DFT results

[PET-MAD-S 1.6 (machine-learned potential)] Ag4Zn [C2/m], In substituting for Zn, 1 in 7: substitution energy = 0.05 eV
[r2SCAN meta-GGA] Nb6WZn [I4/mmm], neutral Nb-site vacancy (8-fold site), 32-atom cell, from the pure elements: formation energy = 2.76 eV
[PET-OMat-S (machine-learned potential)] ordered Mg0.5Cd0.25Zn0.25Te [Amm2], In substitutional on Cd, 1 in 4: substitution energy = 0.63 eV
[r2SCAN meta-GGA] LaSe2(100) surface [Immm], 8.6 Å film: mean distance to the nearest neighbour = 2.704 Å, distance between the film's outermost nuclei = 6.917 Å, shortest distance between two atoms = 2.380 Å
[r2SCAN+D4] Ca2AuO2Br(11-20) surface [R-3m], 5.7 Å film: surface energy = 0.85 J/m²
[r2SCAN meta-GGA] Pd2Cu7(0001) surface [P-31m], 12.5 Å film: work function = 4.77 eV
[r2SCAN meta-GGA] VW3Rh8 [C2/m] (remark: doubtful): energy of mixing from WRh2 and VRh2 in the I4/mmm structure = 2.747 meV/atom
[PBEsol+DMFT] Rb2RuI6 [Fm-3m]: largest lasting moment of a d shell in the paramagnet = 1.826 μB, largest instantaneous moment of a d shell = 2.190 μB